K4Au(N3)2Cl [No. 164]
functional: r²SCAN+rVV10
V/N: 24.2 A^3/atom

FeBrF2 [No. 129], transition: Néel
functional: PBE force theorem, mean field
mean-field Néel temperature from the magnetic force theorem: 911 K

Be2SeS [No. 33]
functional: HSE06
theoretical smallest direct band-gap energy E_g,dir: 4.51 eV
density: 3.43 g/cm³
decomposition energy ΔE_d (compound minus competing phases): 16 meV atom⁻¹

TmCu2Ge2 (thulium copper germanide) [No. 139]
functional: r²SCAN
remark: 4f levels left out
theoretical energy band gap: 0.00 eV

AcFeO3 [Pm-3m]
functional: r²SCAN+U
density: 8.71 g/cm³
decomposition energy ΔE_d (compound minus competing phases): 9 meV atom⁻¹

ScOCl [No. 59], temperature: 300
functional: Boltzmann equation in PET-MAD, on a structure that the potential relaxed and DFT didn't
proportion of lattice thermal conductivity due to interband phonon tunnelling at 300 K (Boltzmann transport, machine-learned interatomic potential): 2 %
fraction of the scattering of heat-carrying phonons arising from four-phonon (4ph) processes at 300 K in a Boltzmann transport calculation with a machine learning interatomic potential (MLIP): 17 %
phonon mean-free-path at a normalised accumulated thermal conductivity of 0.5 at 300 K (Peierls–Boltzmann equation, ML interatomic potential): 18.7 nm
κ_lat (a axis, 300 K, MLIP-BTE): 10.26 W/m·K
phononic thermal conductivity κ_ph parallel to the crystallographic b axis at 300 K from the BTE with a machine learning potential (MLP): 15.43 W/m·K
lattice thermal conductivity along the c axis at 300 K (BTE, MLIP): 0.49 W/m·K

CoMnF6 (cobalt manganese fluoride) [No. 13]
functional: r²SCAN+U
site magnetic moment (max.): 3.26 Bohr magnetons
saturation magnetisation μ_0M_s: 0.00 T
energy advantage of parallel spin alignment over the best alternative arrangement: -93 meV per magnetic atom

Tl2Cd3PoTe3 [No. 11]
functional: HSE06
theoretical smallest direct band-gap energy E_g,dir: 1.12 eV

Ca2ReMnH6 (calcium rhenium manganese hydride) [No. 225]
functional: r²SCAN
density: 5.43 g/cm³
decomposition energy ΔE_d (compound minus competing phases): 146 meV atom⁻¹
cohesive energy per atom: 3.22 eV atom⁻¹

CdZn2BeTe4 (cadmium zinc beryllium telluride) [No. 121]
functional: r²SCANh
theoretical energy band gap: 2.59 eV

Ti6RhTe (titanium rhodium telluride) [No. 200]
functional: PBE
magnetic moment per atom: 0.00 μB/atom

Mn3F7 (manganese fluoride) [No. 9]
functional: r²SCAN+U
V/N: 14.8 A^3/atom

ReMn3H2 (rhenium manganese hydride) [No. 164], spin-restricted
functional: PBE
shear modulus μ: 180 GPa
tensile modulus: 448 GPa

Ruddlesden–Popper Sr3V2O7
functional: r²SCAN
density: 5.33 g/cm³
decomposition energy ΔE_d (compound minus competing phases): -1 meV atom⁻¹
cohesive energy per atom: 5.93 eV atom⁻¹
density of states at the Fermi level: 0.22 per eV per atom

LiAlS2 (lithium aluminum sulfide) [No. 33]
functional: r²SCAN+rVV10
density: 2.07 g/cm³
decomposition energy ΔE_d (compound minus competing phases): -77 meV atom⁻¹
cohesive energy per atom: 4.35 eV atom⁻¹

LuNi3B2 (lutetium nickel boride) [No. 191]
functional: r²SCAN
shear modulus μ: 107 GPa
tensile modulus: 274 GPa

PaNiP (protactinium nickel phosphide) [No. 194]
functional: PBEsol
magnetic moment per atom: 0.00 μB/atom

TlCu2F7 [Imma]
functional: r²SCAN+rVV10
formation energy from the elements: -1.87 eV atom⁻¹

Na2FeSiS4 [No. 23]
functional: r²SCAN
magnetic moment per atom: 0.50 μB/atom

BaNiSb [P63/mmc]
functional: r²SCAN+rVV10
formation energy from the elements: -0.70 eV atom⁻¹

Bi2IBr [No. 12]
functional: r²SCAN+rVV10
V/N: 36.5 A^3/atom

Lu2MnTcO6 [P21/c]
functional: r²SCAN+U
density: 8.56 g/cm³
decomposition energy ΔE_d (compound minus competing phases): 8 meV atom⁻¹

Fe-Os compound Fe3Os2 [No. 166]
functional: r²SCAN
V/N: 13.0 A^3/atom

K2VBr2Cl4 [No. 87]
functional: r²SCAN+U
formation energy from the elements: -1.61 eV atom⁻¹